Crystal; Case; Functional; Remark; ¹¹⁵In NMR quadrupolar coupling parameter C_Q [MHz]; Asymmetry parameter of the nuclear quadrupole interaction
a-InGaZnO₄; In atom (bonded to 6 O at 2.08 to 2.58 Å), defect-free quenched configuration #3; r2SCAN meta-GGA; "such values missed their lab check, which had only other elements; a learned potential made the glass"; 401; 0.60